First-principles data

At the r2SCAN meta-GGA level, BrCsI3PbRb (space group #44) shows an average bond length from Rb to its 9 closest atoms of 4.106 Å.